Calculated properties

With HSE06 at r2SCAN's lattice, we obtain for the Ge–O complex (Ge(Si)–O(i)) in alpha-quartz O2Si in P3_221, no. 154 (charge -2, C1 symmetry) an O-Si bond distance at the defect site of 1.657 Å.